DFT results

| Crystal | System | Method | Remark | Vertical ionization energy [eV] | Adiabatic ionization energy [eV] | Vertical electron affinity [eV] | Adiabatic electron affinity [eV] | Anion vertical detachment energy [eV] |
|---|---|---|---|---|---|---|---|---|
| gaseous Ru(acac)3 | name: tris(acetylacetonato)ruthenium | B2GP-PLYP-D3(BJ)//ωB97X-D3(BJ) | not checked against measurements | 6.63 | 6.41 | 1.46 | 1.64 | 1.80 |